Calculated properties

* VBa2OF6 (Cc, #9): r2SCAN+U and HSE06 wavenumber ν̃ of the most intense IR line 807 cm^-1, integrated molar absorption coefficient of the strongest IR band 1371 km/mol, total integrated IR intensity 4080 km/mol, highest LO frequency of the IR-active modes 995 cm^-1
* Ir2NbScSb2 (Pmn21, #31): HSE06 hybrid DFT electronic contribution to the dielectric constant 14.6, refractive index (RI) 3.82, birefringence 0.007, normal-incidence reflectivity from ε_∞ 0.343, clamped-ion polarisability 23.9 Å³ per formula unit
* ordered W0.875Mo0.125Se2 (P-6m2, #187): r2SCAN+rVV10 maximum phonon wavenumber 334 cm^-1, ⟨ω_ph⟩ 192 cm^-1, Θ_D from the first moment of the phonon DOS 368 K, largest phonon DOS gap 19 cm^-1, zero-point energy correction 35.7 meV per atom, specific heat at constant volume at 298 K 0.209 J/(g K)
* ZrSe3 (zirconium triselenide) (P21/m, #11), n-type carriers: HSE06 + SOC thermoelectric power at 600 K and a carrier density of 1e+18 cm⁻³ -628 μV K⁻¹, thermoelectric power at 600 K and a carrier density of 1e+19 cm⁻³ -430 μV K⁻¹, thermoelectric power at 600 K and a carrier density of 1e+20 cm⁻³ -237 μV K⁻¹, thermoelectric power at 600 K and a carrier density of 1e+21 cm⁻³ -88 μV K⁻¹